{"compound": "Ta2Si", "space_group": "I4/mcm", "system": "+1.2% uniaxial strain along [100]", "method": "MACE-MPA-0 (machine-learned potential)", "lowest optical phonon at the zone centre (negative if imaginary) [cm⁻¹]": 85.63}
{"compound": "hexagonal LaLiO₂ (lanthanum lithium oxide)", "space_group": "No. 194", "method": "PBEsol", "energy of formation [eV/atom]": -2.8}
{"compound": "hexagonal TaZrCN", "space_group": "No. 186", "method": "MS1", "volume [Å³/atom]": 12}
{"compound": "orthorhombic Sr₂MgBi₂ intermetallic", "space_group": "No. 36", "method": "PBEsol+D3", "remark": "doubtful: it includes the strain energy of another functional's geometry", "energy of formation [eV/atom]": -0.8}